Simulation summary

compound	system	functional	remark	harmonic vibrational frequency (intensity-weighted average) [cm^-1]
α-cristobalite SiO2(101) surface with 4.9 single silanol groups per nm²	band of the symmetric C-H stretch of CH3 bonded to C (6 modes per cell) at the reacting site after the step O-H* + Hf(NEt2)4 → O-Hf(NEt2)3* + HNEt2, A_cell = 1.6 nm²	DFT-PBEsol	such values missed their lab check in r2SCAN+rVV10; the product may have lower forms	2948